DFT results

| crystal | system | functional | remark | result |
|---|---|---|---|---|
| near-interfacial O_i defect in an a-HfO2/a-InGa3Zn2O8 stack | 6.3 Å into the amorphous InGa3Zn2O8 from interface 1, bonded to 1 Ga + 1 O at charge +1, bonded to 1 Ga + 1 In + 2 Zn at charge -2 | r2SCAN meta-GGA | one site in one model; the glass itself may hold the carrier; the same calculation in HSE06 missed its lab check | trap energy ET − EV for the +1/0 transition, with respect to the a-InGa3Zn2O8 valence band 0.43 eV |
| N-on-O substitutional defect near the amorphous Al2O3/amorphous InGa3Zn2O8 heterointerface | a-InGa3Zn2O8 side, 1.1 Å from interface 1, local coordination 2 Ga + 1 In | HSE06 hybrid DFT | one site in one model; the glass itself may hold the carrier; includes a wider rearrangement of the stack; not converged with the cell's size; this method missed its lab check | trap energy ET − EV for the +3/+2 transition, with respect to the a-InGa3Zn2O8 valence band 1.99 eV; EC − Et (+3/+2, a-InGa3Zn2O8) 0.88 eV; trap energy ET − EV for the +3/+2 transition, with respect to the a-Al2O3 valence band 1.73 eV; EC − Et (+3/+2, a-Al2O3) 3.71 eV; trap energy ET − EV for the +2/-1 transition, with respect to the a-InGa3Zn2O8 valence band 2.15 eV; EC − Et (+2/-1, a-InGa3Zn2O8) 0.71 eV |